* (101) surface of α-cristobalite SiO2 with a single-silanol density of 4.9 nm⁻², Si atom (in C6H18ClSb2Si2; bonded to 3 C and Sb; one of 2 alike) of the adsorbed product of the step O-SbCl2* + Sb(SiMe3)3 → O-SbCl(Sb(SiMe3)2)* + SiMe3Cl (earlier: SbCl3 binds at O-H and loses Cl as HCl), adsorption density 0.61 nm⁻²: r²SCAN ΔSCF on r²SCAN+rVV10 geometries (remark: its lab check passed, but had no case like this; the product may have lower forms; less sure, as electrons probably drifted into a level that the hole pulls down) Si 2p3/2 core ionization energy (relative to the vacuum level of the surface with no adsorbate, calibrated using one experimental peak) 105.44 eV, EB(Si 2p3/2) − EB(substrate Si 2p3/2) -3.21 eV, screening component of the substrate-referenced silicon 2p3/2 binding-energy shift -1.15 eV
* clean Cu2O(111), Si atom (in Cl2HSi; bonded to H and 2 Cl, and to O of the surface) of reacted SiHCl3 (split into Cl2HSi (on Cu and O) and Cl (on Cu)), adsorption density 0.81 nm⁻²: PBEsol ΔSCF on r²SCAN+rVV10 geometries (remark: its lab check passed, but had no case like this; another termination may be more stable; the surface is metastable, as it has a lower form; includes a rearrangement of the slab; other products may be lower; less sure, as electrons probably drifted into a level that the hole pulls down) Si 2p3/2 core ionization energy (relative to the vacuum level of the surface with no adsorbate, calibrated using one experimental peak) 107.88 eV
* clean NiSi(010) slab (Miller indices referred to the Pnma cell with b shortest), surface Si atom (bonded to 4 Ni and Si, and to Si of the adsorbate; 0.1 Å above the adsorbate-free surface's top heavy atom; one of 2 alike) beside intact adsorbed SiCl2, adsorption density 0.89 nm⁻²: RPBE ΔSCF on r²SCAN+rVV10 geometries (remark: its lab check passed, but had no case like this; the thin slab distorts; the surface is metastable, as it has a lower form; at best metastable, as a reacted form is lower) Si 2p3/2 BE (vs. EF, one-point calibration to experiment) 99.16 eV, EB(Si 2p3/2) − EB(substrate Si 2p3/2) -0.51 eV
* clean Ru(0001), Si atom (bonded to 3 O and C) of intact adsorbed (3-aminopropyl)triethoxysilane, adsorption density 0.63 nm⁻²: RPBE ΔSCF on r²SCAN+rVV10 geometries (remark: its lab check passed, but had no case like this) Si 2p3/2 BE (vs. EF, one-point calibration to experiment) 102.56 eV
* adsorbate-free β-Si3N4(0001), surface Si atom (bonded to 3 N, and to F of the adsorbate; 0.2 Å below the adsorbate-free surface's top heavy atom) beside reacted BF3 (split into BF2 (on N and Si) and F (on Si)), adsorption density 0.67 nm⁻²: PBEsol ΔSCF on r²SCAN+rVV10 geometries (remark: its lab check passed, but had no case like this; the surface is metastable, as it has a lower form; other products may be lower) Si 2p3/2 core ionization energy (relative to the vacuum level of the surface with no adsorbate, calibrated using one experimental peak) 108.12 eV, EB(Si 2p3/2) − EB(substrate Si 2p3/2) 1.39 eV
* clean Mo(110), Si atom (bonded to F and 3 C) of intact adsorbed SiMe3F, adsorption density 0.89 nm⁻²: RPBE ΔSCF on r²SCAN+rVV10 geometries (remark: its lab check passed, but had no case like this; at best metastable, as a reacted form is lower; the hole is probably overscreened in this small cell) Si 2p3/2 BE (vs. EF, one-point calibration to experiment) 101.93 eV
* clean (-111)-oriented monoclinic HfO2 surface, Si atom (in Br3Si; bonded to 3 Br, and to O of the surface) of reacted SiBr4 (split into Br3Si (on Hf and O) and Br (on Hf)), adsorption density 0.76 nm⁻²: r²SCAN ΔSCF on r²SCAN+rVV10 geometries (remark: its lab check passed, but had no case like this; other products may be lower) Si 2p3/2 core ionization energy (relative to the vacuum level of the surface with no adsorbate, calibrated using one experimental peak) 108.71 eV
* (0001)-oriented wurtzite-phase ZnO, surface-hydroxylated to 5.6 bridging OH groups/nm², Si atom (bonded to 3 H and N, and to O of the surface; one of 2 alike) of intact adsorbed trisilylamine, adsorption density 0.92 nm⁻²: HSE06 ΔSCF on r²SCAN+rVV10 geometries (remark: its lab check passed, but had no case like this; the slab has an unscreened polarization field; the slab's own field lowers the top's lines by roughly 0.2 eV against the substrate's; at best metastable, as a reacted form is lower; a bond of the surface opens) Si 2p3/2 core ionization energy (relative to the vacuum level of the surface with no adsorbate, calibrated using one experimental peak) 104.41 eV
* clean Ti(0001), Si atom (in C4H10NSi; bonded to N and 2 C, and to 2 Ti of the surface) of reacted SiMe2(NMe2)2 (split into C4H10NSi (on Ti), 2 × H (on Ti) and C2H6N (on Ti)), adsorption density 0.84 nm⁻²: RPBE ΔSCF on r²SCAN+rVV10 geometries (remark: its lab check passed, but had no case like this; other products may be lower) Si 2p3/2 BE (vs. EF, one-point calibration to experiment) 100.16 eV
* F/Si(100)-(2×1) (1 ML, one F per dimer atom), surface Si atom (bonded to 3 Si, and to F of the adsorbate; 2.8 Å below the adsorbate-free surface's top heavy atom) beside reacted ClF3 (split into Cl (on Si) and 3 × F (on Si)), adsorption density 0.85 nm⁻²: r²SCAN ΔSCF on r²SCAN+rVV10 geometries (remark: other products may be lower) Si 2p3/2 core ionization energy (relative to the vacuum level of the surface with no adsorbate, calibrated using one experimental peak) 106.59 eV, EB(Si 2p3/2) − EB(substrate Si 2p3/2) 1.05 eV, initial-state contribution to the substrate-referenced silicon 2p3/2 binding-energy shift 0.68 eV, screening component of the substrate-referenced silicon 2p3/2 binding-energy shift 0.37 eV
* (2×1)-reconstructed Si0.5Ge0.5(100) with each dimer atom capped by a single Cl, Si atom (in C6H16NSi; bonded to 2 H and N, and to Cl of the surface) of reacted SiH3(NiPr2) (split into C6H16ClNSi (with Cl from the slab, with no bond to the surface) and H (on Ge)), adsorption density 0.82 nm⁻²: HSE06 ΔSCF on r²SCAN+rVV10 geometries (remark: its lab check passed, but had no case like this; one random arrangement of the alloy; other products may be lower) Si 2p3/2 core ionization energy (relative to the vacuum level of the surface with no adsorbate, calibrated using one experimental peak) 106.46 eV, EB(Si 2p3/2) − EB(substrate Si 2p3/2) 1.03 eV
* pristine anatase TiO2(101), Si atom (bonded to 2 H and 2 I) of intact adsorbed SiH2I2, adsorption density 0.86 nm⁻²: HSE06 ΔSCF on r²SCAN+rVV10 geometries (remark: its lab check passed, but had no case like this; at best metastable, as a reacted form is lower) Si 2p3/2 core ionization energy (relative to the vacuum level of the surface with no adsorbate, calibrated using one experimental peak) 107.62 eV
* clean Si-Co-Si trilayer-terminated CoSi2(111), surface Si atom (bonded to 3 Co and 2 Si, and to Cl and W of the adsorbate; 0.1 Å above the adsorbate-free surface's top heavy atom) beside reacted WOCl4 (split into Cl2OW (on Co and Si), Cl (on Si) and Cl (on Co and Si)), adsorption density 0.91 nm⁻²: r²SCAN ΔSCF on r²SCAN+rVV10 geometries (remark: its lab check passed, but had no case like this; other products may be lower) Si 2p3/2 BE (vs. EF, one-point calibration to experiment) 99.61 eV, EB(Si 2p3/2) − EB(substrate Si 2p3/2) 0.22 eV, initial-state contribution to the substrate-referenced silicon 2p3/2 binding-energy shift 0.16 eV, screening component of the substrate-referenced silicon 2p3/2 binding-energy shift 0.06 eV
* clean In0.5Ga0.5As(110), Si atom (bonded to 2 N and 2 C) of intact adsorbed SiMe2(NMe2)2, adsorption density 0.69 nm⁻²: PBEsol ΔSCF on r²SCAN+rVV10 geometries (remark: its lab check passed, but had no case like this; the alloy is an ordered stand-in) Si 2p3/2 core ionization energy (relative to the vacuum level of the surface with no adsorbate, calibrated using one experimental peak) 106.12 eV
* ZrO2(-111) (monoclinic, hydroxylated, bridging OH at 4.5 nm⁻²), Si atom (bonded to 3 H and N; one of 2 alike) of intact adsorbed trisilylamine, adsorption density 0.75 nm⁻²: PBEsol ΔSCF on r²SCAN+rVV10 geometries (remark: its lab check passed, but had no case like this) Si 2p3/2 core ionization energy (relative to the vacuum level of the surface with no adsorbate, calibrated using one experimental peak) 105.47 eV
* unterminated 4H-SiC(11-20) surface, surface Si atom (bonded to 3 C, and to N of the adsorbate; level with the adsorbate-free surface's top heavy atom) beside intact adsorbed pyridine, adsorption density 0.93 nm⁻²: PBEsol ΔSCF on r²SCAN+rVV10 geometries Si 2p3/2 core ionization energy (relative to the vacuum level of the surface with no adsorbate, calibrated using one experimental peak) 105.25 eV, EB(Si 2p3/2) − EB(substrate Si 2p3/2) -0.32 eV
* clean TiN(100), Si atom (in C4H12NSi; bonded to 2 H and N, and to N of the surface) of the adsorbed product of the step SiH2(NHtBu)2 → SiH2(NHtBu)* + NHtBu*, adsorption density 0.86 nm⁻²: RPBE ΔSCF on r²SCAN+rVV10 geometries (remark: its lab check passed, but had no case like this; the program warned about the relaxation's electronic state; the product may have lower forms; the hole is probably overscreened in this small cell) Si 2p3/2 BE (vs. EF, one-point calibration to experiment) 101.97 eV
* bare Cu(111), Si atom (bonded to 3 O and C) of intact adsorbed (3-aminopropyl)triethoxysilane, coverage 0.67 per nm²: r²SCAN ΔSCF on r²SCAN+rVV10 geometries (remark: its lab check passed, but had no case like this; the hole is probably overscreened in this small cell) Si 2p3/2 BE (vs. EF, one-point calibration to experiment) 101.94 eV
* bare GaAs(110), Si atom (in Cl2HSi; bonded to H and 2 Cl, and to As of the surface) of reacted SiHCl3 (split into Cl2HSi (on As) and Cl (on Ga)), coverage 0.74 per nm²: PBEsol ΔSCF on r²SCAN+rVV10 geometries (remark: its lab check passed, but had no case like this; other products may be lower) Si 2p3/2 core ionization energy (relative to the vacuum level of the surface with no adsorbate, calibrated using one experimental peak) 106.84 eV